Rb3Na2Br5 (I4/mmm) (+4.5% (001) biaxial strain) was studied in PBE (remark: doubtful), where its hole mass (harmonic mean over directions) equals 1.984 m_e.
CaMgS2 (P4/mmm) was studied in LDA, where its energy of formation equals -2.01 eV per atom.